Simulation summary

crystal  space group  system  theory  remark  result  experimental value
TiSn2TaS8  #10  2D slab, 2 layers thick  optPBE-vdW  doubtful: the cells may differ in a second way, such as a distortion that only some of them made, so their differences needn't come from the stated change  work function 6.03 eV  -
Mg2SSe(100) surface  #59  3.8 Å thick film  DFT-r2SCAN  -  specific surface energy 0.65 J m⁻²  -
Mg3Ag2Al7  #166  neutral Al antisite on the Ag site, 48-atom supercell, referenced to the pure elements  TPSS  doubtful: it includes the strain energy of another functional's geometry  defect formation enthalpy ΔH_f 0.73 eV  -
Mg2InN  #166  -  PET-OMat-S (machine-learned potential)  -  C44 9.47 GPa; Poisson's ratio from the Hill-averaged bulk and shear moduli 0.292  -
La2SiO5  P21/c  Br substituting for O (site 4 of 5), 1 in 40  r²SCAN0  -  theoretical largest eigenvalue gap in the neighborhood of the Fermi level 5.190 eV; theoretical occupied-unoccupied gap 1.925 eV; total spin magnetic moment of the cell 1 μ_B; maximum local spin moment 0.277 μ_B  La2SiO5 (P21/c): optical gap 4.94 eV (undoped, indirect Tauc plot, diffuse reflectance)
V2AlC MAX phase  P63/mmc  -  optB86b-vdW  -  electronic DOS in a window of about ±0.4 eV centered on the Fermi energy 0.555 states/eV per atom  -
V6Cr5Al  #71  -  SevenNet-l3i5 (machine-learned potential)  -  E_f -0.13 eV atom⁻¹  -
D019 Co3Pt(0001) surface  -  8.2 Å thick film  CHGNet 0.3.0 (machine-learned potential)  -  specific surface energy 1.14 J m⁻²  -
Cs2IrClBr5(100) surface  #107  3.7 Å thick film  DFT (LDA)  -  electronic DOS in a window of about ±0.2 eV centered on the Fermi energy 1.044 states/eV per atom; DOS spin polarization near E_F -63.46 %; maximum local spin moment 0.536 μ_B  -
Fe3Ga2  R-3m  (11-20) surface, 8.1 Å film  HSE12  doubtful: the cells may be in different spin or electronic states, so their differences needn't come from the stated change  electronic DOS in a window of about ±0.2 eV centered on the Fermi energy 0.207 states/eV per atom; DOS spin polarization near E_F 5.82 %; maximum local spin moment 3.190 μ_B  -
Ba6In2O  #14  neutral vacant Ba site (site 2 of 3), cell size N_atoms = 36  DFT-r2SCAN  -  electronic DOS in a window of about ±0.4 eV centered on the Fermi energy 0.957 states/eV per atom  -
Sc4Sb3AsO12  #160  -  MVS  -  theoretical band-gap energy 4.26 eV  -